Calculated properties

P substituting for Al at the Σ7 (321)[-111] symmetric tilt grain boundary in CsCl-type RuAl, substituting on the most open Al site, one solute atom per 1.00 nm² by r²SCAN (remark: not checked against measurements) -> ΔE_seg from a substitutional site in bulk RuAl (negative = attractive) 0.21 eV
extra K atom in porous OSG (SiCOH) with CH3:Si = 2:3, averaged over the lowest-energy site in each cell by PBEsol on r2SCAN geometries (remark: not checked against measurements; the glass is a bond-switching model; charge or spin leaves the guest in some cells) -> (1+/0) donor level above the valence band 4.92 eV
clean Cu(111) surface, reaction Si2Cl6 → Si2Cl5* + Cl*, surface cell area 0.88 nm² by optB88-vdW//r2SCAN+rVV10 (remark: r2SCAN+rVV10 missed its lab check on barriers; a lower, reacted state exists) -> activation barrier from the adsorbed state 0.81 eV
gaseous As(NH2)2, name: diamidoarsenic by binary-encounter-Bethe (BEB) theory on Hartree-Fock orbitals with an ωB97M-V threshold (remark: not checked against measurements) -> electron-impact ionisation rate coefficient for Maxwellian electrons at kT = 2 eV 7e-16 m³/s, electron-impact ionisation rate coefficient for Maxwellian electrons at kT = 3 eV 3.6e-15 m³/s, electron-impact ionisation rate coefficient for Maxwellian electrons at kT = 5 eV 1.7e-14 m³/s, electron-impact ionisation rate coefficient for Maxwellian electrons at kT = 10 eV 7.3e-14 m³/s
gas-phase ion-pair formation e⁻ + tBuNH2 → (CH3)2CNH2⁺ + CH3⁻ + e⁻, parent molecule: tert-butylamine by ωB97M-V//ωB97X-D3(BJ) (remark: not checked against measurements) -> thermochemical threshold at 0 K 8.59 eV
low-density non-crystalline InGaZnO₄ (mass density 5.24 g/cm³), O atom (bonded to 2 In, 1 Ga and 1 Zn; 2.79 Å from the defect) at interstitial H (charge -1; as H on metal; nearest metals In at 1.8 Å, Zn at 2.0 Å, Zn at 2.4 Å, Zn at 2.5 Å and In at 3.2 Å) by r²SCAN (remark: not checked against measurements; a learned potential made the glass; usually not the lowest form at this charge; without the cell's charged background, about 0.2 eV higher per unit of positive charge; with the core hole its sign may differ) -> O 1s binding energy shift in the initial-state approximation, relative to the O mean in the pristine film -0.33 eV, initial-state O 1s core-level binding energy shift relative to the same atom in the defect-free structure -0.34 eV
adsorbate-free Mo(110) against non-crystalline Si₃N₄ with 4.3 NH₂ and 4.3 NH per square nanometre, initial uptake of Mo(CO)6 after the inhibitor methanesulfonic acid (100 Pa; a layer with a one-molecule gap in each cell wherever it stays), P_prec = 10 Pa by transition-state theory on optB88-vdW//r2SCAN+rVV10 (no better than guessing on published processes) (remark: r2SCAN+rVV10 missed its lab check on sticking probabilities; first steps on ideal surfaces, not a film's selectivity; one patch of a glass that a learned potential made; the limits are for a further step that takes 1 s or no time; the slab has a lower form; this approach missed its lab check on selectivity; uptake on Mo(110) may be too low; uptake on Si3N4 may be too high) -> minimum log10 ratio of the uptake rate on Mo(110) to that on Si₃N₄ at 150 °C -0.2, minimum log10 ratio of the uptake rate on Mo(110) to that on Si₃N₄ at 250 °C -0.7, maximum log10 ratio of uptake rates, Mo(110) over Si₃N₄, at 150 °C (upper bound) 1.1, maximum log10 ratio of uptake rates, Mo(110) over Si₃N₄, at 250 °C (upper bound) 0.3
the reaction CHCHCC* → CHCHC* + C* on Mo/N-terminated β-Mo2N(001) by harmonic transition-state theory on optB88-vdW//rev-vdW-DF2 (remark: the same calculation in rev-vdW-DF2 missed its lab check on barriers; a much lower path may exist) -> log10(kf/s⁻¹) at 200 °C -1.1, log10(kf/s⁻¹) at 300 °C 1.4, log10(kf/s⁻¹) at 400 °C 3.1, log10 of the reverse reaction rate per site in s⁻¹ at unit coverages and 300 °C -1.8
non-crystalline Ga-Zn oxide of metal composition Ga:Zn = 1:1, Zn atom (neighbours O at 1.93, 1.95, 1.95 and 2.11 Å; nearest metal Zn at 2.75 Å; 3.79 Å from the defect) at an O vacancy (charge +1; the missing O was bonded to 1 Ga and 2 Zn; nearest metals Ga at 1.6 Å, Zn at 1.8 Å, Zn at 2.3 Å, Ga at 3.1 Å and Ga at 3.5 Å) by LAK on r2SCAN geometries (remark: a learned potential made the glass; this form is never the stable one in HSE06) -> atomic s spin population ρs in the PAW sphere -0.001 electrons, atomic p spin population (PAW sphere) -0.001 electrons, d contribution to the atomic spin moment inside the PAW sphere 0.001 electrons
the aqueous cleavage of the B-O bond of B(OH)2-OSi(OH)3 (a cluster model of borosilicate glass) by H3PO4, 2 further explicit waters, etchant at 1 mol/L, associative path by ωB97M-V/SMD//B3LYP-D4 (remark: this method missed its lab check) -> ΔG of the reactant complex vs. separated reactants (25 °C) 14.0 kJ mol⁻¹, Gibbs energy of activation Δ‡G for TS1 measured from the isolated reactants (formation of the B-O bond, 25 °C) 33.1 kJ mol⁻¹, Gibbs energy change from the separated reactants to the first intermediate (adduct) at 25 °C 29.4 kJ mol⁻¹, second-intermediate free energy referenced to the free reactants (adduct, 25 °C) 44.9 kJ mol⁻¹, ΔG‡ for B-O bond cleavage via TS3 measured from the separated reactants at 25 °C 54.2 kJ mol⁻¹, Gibbs free energy of the product complex relative to the separated reactants at 25 °C 29.2 kJ mol⁻¹
monoclinic HfO₂ in P2₁/c, interstitial Ag, in the lowest-energy configuration along its migration path by GGA-PBEsol (remark: a rival form or path lies close; the supercell may bias an open shell's anisotropy; not checked against measurements) -> lowest of the three principal elastic dipole components, charge +2, Fermi level pinned to the VBM (positive = lattice dilation) 5.9 eV, second-largest principal value of the elastic dipole tensor Pij at q = +2 with the Fermi level at the valence band edge (positive sign for expansion) 15.4 eV, maximum principal elastic dipole, charge +2, EF − E_VBM = 0 (positive for expansion) 18.5 eV
diamond cubic Si in Fd-3m, Pt–As defect pair (Pt_Si–As_Si), charge -1, spin 1, about C3v symmetry, nucleus: Si with 4 Si at 2.36 Å, 5.93 Å from the atom with the most spin, mean of 6 alike by HSE (remark: the ground state is unsure; sensitive to the k-mesh) -> local spin population from Voronoi analysis 0.035 electrons, s contribution to the site's PAW-sphere spin magnetisation 0.005 electrons, PAW-sphere p spin population of the atom 0.012 electrons, integrated d spin density inside the atomic PAW sphere 0.001 electrons
MoO₂F adsorbed on the Mo (111) facet by rev-vdW-DF2 (remark: this method missed its lab check on binding energies) -> harmonic-oscillator adsorption free energy at 10 Pa, 200 °C -5.14 eV, harmonic-oscillator adsorption free energy at 10 Pa, 300 °C -4.83 eV, harmonic-oscillator adsorption free energy at 10 Pa, 400 °C -4.53 eV
heavily doped GaAs (F-43m) with 3.12% substitution of Ga by Zn ([Zn] = 6.9×10²⁰ cm⁻³), periodic dopants in charge state q = 0, undoped lattice parameters from r2SCAN, w/o SOC by HSE06 on r2SCAN geometries (remark: not checked against measurements) -> free holes per dopant 1, theoretical undoped host band gap 1.304 eV
MgBaSi in P4/nmm, structure optimized with r2SCAN by r2SCAN with spin–orbit coupling (remark: its Fermi surface is small, so slight doping could change this greatly) -> specific Sharvin conductance, (001) plane 0.0342 ×10¹⁵ S/m², specific Sharvin conductance, (100) plane 0.0558 ×10¹⁵ S/m², specific Sharvin conductance, (110) plane 0.0528 ×10¹⁵ S/m², specific Sharvin conductance, (101) plane 0.0503 ×10¹⁵ S/m², specific Sharvin conductance, (111) plane 0.0511 ×10¹⁵ S/m²
amorphous SiO₂ surface bearing 4.1 OH groups per nm², reaction O-H* + RuCpEt(CO)2 → O-RuEt(CO)2* + CpH (RuCpEt(CO)2 = dicarbonyl(cyclopentadienyl)(ethyl)ruthenium) at a full inhibitor layer of (dimethylamino)trimethylsilane (bound by SiMe3(NMe2) + H* → SiC3H9* + C2H7N; 2.8 per nm²), surface cell area 1.45 nm², p = 10 Pa by transition-state theory on rev-vdW-DF2//r2SCAN+rVV10 (remark: not checked against measurements; a higher saddle may lie on the way; an unconfirmed saddle; one patch of a glass that a learned potential made; the slab has a lower form; with estimated vibrations) -> kB T² d ln k/dT for the reaction from the adsorbed state at 250 °C 3.27 eV, decadic logarithm of the rate coefficient in s⁻¹ for reaction out of the adsorbed state at 250 °C -19.5, log kb (base 10, backward reaction, s⁻¹) at 250 °C 8.2, log10 of the reaction probability per surface collision at 250 °C -33.8